At the a mean-field microkinetic model on optB88-vdW//rev-vdW-DF2 (worse than guessing on published processes) level, RhSi thermal ALD with sequential RhCl3 and SiH2Cl2 pulses on Si-terminated RhSi(011) (MnP-type cell with b < a < c) (doses: 10 Pa for 2 s then 100 Pa for 10 s, with 5 s purges) (remark: this model missed its lab check; growth from the precursor alone may be false; some by-products' volatility is assumed; saturation is unsure, as dense layers rebuild the surface; unlimited, CVD-like growth from an endless supply of gas, off the film's composition) shows a net growth per cycle (GPC) of Rh at 300 °C of 690 atoms/nm², a net growth per cycle (GPC) of Si at 300 °C of 130 atoms/nm², a net growth per cycle (GPC) of Rh at 400 °C of 18000 atoms/nm² and a net growth per cycle (GPC) of Si at 400 °C of 1800 atoms/nm².
At the LAK on r²SCAN geometries level, an In atom (neighbours O at 2.11, 2.15, 2.17, 2.17, 2.21 and 2.34 Å; nearest metal Zn at 3.06 Å; 5.49 Å from the defect) at an O vacancy holding one H (charge 0; as H on metal; the missing O was bonded to 1 In and 3 Zn; nearest metals In at 1.6 Å, Zn at 2.2 Å, Zn at 2.3 Å, Zn at 3.0 Å and In at 3.2 Å) in am-InGaZnO4 (remark: a learned potential made the glass; it may ionize in a larger cell; this form is never the stable one in HSE06) shows an atomic s spin population ρs in the PAW sphere of 0.006 electrons, a p-orbital spin population in the atom's PAW sphere of 0.003 electrons and a d-projected spin population within the atomic PAW sphere of 0.001 electrons.
At the rev-vdW-DF2 level, O in place of one N atom 4.8 Å below the N-terminated ε-TaN(10-11) surface (remark: this method missed its lab check on pure metals) shows a substitution energy (O taken from gaseous H2O minus H2, N returned to gaseous NH3 minus 3/2 H2) of 0.53 eV.
According to r²SCAN+rVV10, a top Ti atom (originally bonded to 5 O) carrying 4 acac (the surface has 4 H on its O atoms) on TiO2 (rutile, P4₂/mnm, clean (110) surface) (in-plane supercell area: 1.15 nm2) (remark: a state may be metastable; crowded by its periodic images; sensitive to the slab's thickness) has an atoms-in-molecules (AIM) Bader charge of Ti of 2.38 e, a total ligand charge from Bader analysis of -2.34 e, an outward relaxation of the Ti atom of 3.36 Å, a shortest titanium–surface bond length of 2.01 Å and a CN of Ti to the surface (remaining bonds, excluding ligands) of 1.
According to RPBE//rev-vdW-DF2, CH3C(CH2)CH3 adsorbed on Mo(321) (remark: the same calculation in rev-vdW-DF2 missed its lab check on binding energies) has a Gibbs free energy change on adsorption (harmonic) at 200 °C and 10 Pa of 0.45 eV, a Gibbs free energy change on adsorption (harmonic) at 300 °C and 10 Pa of 0.70 eV and a Gibbs free energy change on adsorption (harmonic) at 400 °C and 10 Pa of 0.96 eV.
At the r²SCAN+rVV10//rev-vdW-DF2 level, CH3CH(CH3)NH on the Ni/Si-terminated (111) surface of NiSi (remark: the same calculation in rev-vdW-DF2 missed its lab check) shows a formation energy relative to CH4(g), NH3(g) and H2(g) of 0.86 eV.
At the ωB97M-V without VV10//ωB97X-D3(BJ) level, gaseous TiCpCl3 (name: trichloro(cyclopentadienyl)titanium) (remark: not checked against measurements) shows a rotationally averaged electronic polarisability in the static limit of 19.3 Å^3.
According to r²SCAN+rVV10, wurtzite ZnO with 50% Mg on the cation sublattice (σ = 0, single SQS configuration, Zn24Mg24O48) has a CN_eff(Zn) of 4.0, an average bond length of Zn of 1.974 Å, a CN_eff(Mg) of 4.0, an average bond length of Mg of 1.963 Å, a CN_eff(O) of 4.0 and an average bond length of O of 1.968 Å.
At the PBE0-D3(BJ)/SMD//B3LYP-D4 with no outer waters level, the aqueous conversion of [WF6(H2O)] (capped trigonal prismatic, singlet) to [WF6(H2O)2] (dodecahedral, singlet) (liquid water as the balancing species) (remark: not checked against measurements) shows a Gibbs energy change under standard-state conditions at 25 °C of 19.6 kJ mol⁻¹.
At the r²SCAN on r²SCAN+rVV10 geometries level, the reaction Al-O + H2O → Al-OH + H-O of one molecule with one Al-O bond in Al3O3N in non-crystalline form (one bond picked for low TS energy, r = 1.85 Å, attacked Al coordination: 4 O + 1 N, leaving O coordination: 3 Al (132°, 139° to the bond)) (remark: barely checked against measurements; a learned potential made the glass; other bonds change too; probably about 0.2 eV too low, to judge by coupled cluster on molecules; the search is unsure in glasses with a metal; a higher saddle may lie on the way) shows an ETS (vs. free gas + empty glass) of 0.27 eV.
At the PBEsol level, tetragonal (P42/nmc) ZrO2 with Ta on 6.25% of the cation sites and N on 3.12% of the anion sites (stress-free, one quasi-random Zr30Ta2O62N2 cell) (remark: not checked against measurements) shows a mean optical dielectric constant of 5.72.
According to rev-vdW-DF2, an adlayer of cod on Al/Ir-terminated IrAl(110) (1.02 nm² cell, cod: 1,5-cyclooctadiene) has a surface work function at 1.0 adsorbates/nm² of 4.00 eV, an average net Bader charge on each adsorbate at 1.0 nm^-2 of -0.40 e, a surface work function at 2.0 adsorbates/nm² of 4.07 eV, an average net Bader charge on each adsorbate at 2.0 nm^-2 of -0.23 e, a surface work function at 2.9 adsorbates/nm² of 3.82 eV and an average net Bader charge on each adsorbate at 2.9 nm^-2 of -0.24 e.
According to ωB97M-V//ωB97X-D3(BJ), the gas-phase dissociation ScCl2(NHMe)⁻ → ScCl(NHMe)⁻ + Cl (remark: not checked against measurements) has a dissociation energy at 0 K of 5.45 eV.
According to ωB97M-V/SMD//B3LYP-D4 with no outer waters, the reaction [MoO2(OH)2(H2O)] + C6H5NO2 ⇌ [MoO2(C6H4NO2)(OH)(H2O)] + H2O in aqueous solution (ligand, in any protonation state: picolinate) (remark: not checked against measurements, and ωB97M-V/SMD's mean absolute error on binding constants is 8.1 log units) has a log Keq at 25 °C of 5.2 and a standard-state reaction Gibbs free energy (25 °C) of -29.5 kJ mol⁻¹.
According to HSE06 on r²SCAN geometries, an O atom (bonded to 3 In and 1 Zn; 3.91 Å from the defect) at interstitial H (charge -1; as a hydroxyl; nearest metals In at 2.6 Å, In at 2.7 Å, In at 2.8 Å, In at 2.8 Å and Zn at 3.1 Å) in amorphous indium gallium zinc oxide with an atomic ratio of In:Ga:Zn = 4:2:3 (remark: such values missed their lab check; a learned potential made the glass; it may ionize in a larger cell; metals trap two of the electrons, and in HSE06 such forms are almost never as stable as charge +1; includes a lasting rearrangement of the glass; the sign means little, as η is near 1) has a ¹⁷O quadrupole coupling C_Q (eQV_zz/h) of 2.44 MHz.
According to r2SCAN, wurtzite GaN alloyed with Mg and Hf at 8.33% and 8.33% of the cation sites, respectively ((0001) film, 0% biaxial strain, one Ga40Mg4Hf4N48 SQS) (remark: not checked against measurements) has a kt² of 3.9 %.